Simulation summary

Ti₅Si₃ [P6₃/mcm], interstitial sulfur diffusion, S adjacent to 2 Si and 5 Ti at the highest saddle of the three-dimensional diffusion path, with host Si shifted out of lattice positions | r²SCAN | QTAIM atomic charge q(S) -1.80 e | V_Bader(S) 17.0 Å³
2H-MoS₂ [P6₃/mmc], rhenium–hydrogen complex (Re_Mo–Hᵢ), 2H polytype, at the measured lattice, charge 0, atom: S with 1 H at 1.39 Å, 2 Mo at 2.45 Å and 1 Re at 2.87 Å, 1.4 Å from the defect | r²SCAN | S Bader charge q (ground state) -0.36 e | Bader charge difference Δq of S (defective minus pristine crystal) 0.26 e
uncovered (0001) face of cobalt, S atom (bonded to H and C, and to 2 Co of the surface) of intact adsorbed BuSH, 1.19 nm⁻² coverage | r2SCAN on r2SCAN+rVV10 geometries (remark: at best metastable, as a reacted form is lower) | ground-state q_Bader(S) -0.13 e | Bader charge on S in the core-hole state, including the charge of the hole -0.26 e | extra electrons in the adsorbate's Bader volumes with the core hole relative to the ground state (overestimate of charge transfer) 0.76
RuO2 [P42/mnm], S trapped at a vacancy of Ru, S next to 3 O | r²SCAN (remark: run without spin, though r2SCAN would give the crystal moments) | QTAIM atomic charge q(S) 2.47 e | V_Bader(S) 8.0 Å³
an extra S atom in amorphous TiN, in one cell, at the most stable site, with nearby atoms Ti 2.39, Ti 2.50, Ti 2.53, Ti 2.55, Ti 2.62, Ti 2.71 Å away | r²SCAN (remark: a most stable site has a host atom moved to another place, and a lower one may have been missed; a learned potential made the glass) | atoms-in-molecules (AIM) net charge on the S atom -1.32 e | approx. partial volume V_S 8.3 Å³ | max. host atom displacement (N moves most) 4.78 Å
hydroxylated monoclinic ZrO2(-111), with 4.5 bridging OH per nm², S atom (in OS; bonded to O, and to 2 O of the surface) of reacted SOCl2 (split into OS (on O and Zr), HCl (with H from the slab, on Zr) and Cl (on Zr)), coverage 0.75 per nm² | r2SCAN on r2SCAN+rVV10 geometries (remark: other products may be lower) | ground-state q_Bader(S) 2.48 e | Bader charge on S in the core-hole state, including the charge of the hole 1.92 e | extra electrons in the adsorbate's Bader volumes with the core hole relative to the ground state (overestimate of charge transfer) 1.03
hydroxylated wurtzite ZnO(0001), with 5.6 bridging OH per nm², S atom (bonded to 2 H, and to Zn of the surface) of intact adsorbed H2S, coverage 0.92 per nm² | r2SCAN on r2SCAN+rVV10 geometries (remark: the slab has an unscreened polarization field; at best metastable, as a reacted form is lower; a bond of the surface opens) | ground-state q_Bader(S) 0.01 e | Bader charge on S in the core-hole state, including the charge of the hole -0.08 e | extra electrons in the adsorbate's Bader volumes with the core hole relative to the ground state (overestimate of charge transfer) 0.30
additional S atom in a-Ti₄₂Si₈N₅₀, one supercell, highest-energy transition state of the easiest percolating path, with Ti atoms at 2.15, 2.33 and 2.52 Å | r²SCAN (remark: a learned potential made the glass) | atoms-in-molecules (AIM) net charge on the S atom -1.15 e | approx. partial volume V_S 17.0 Å³ | max. host atom displacement (N moves most) 1.39 Å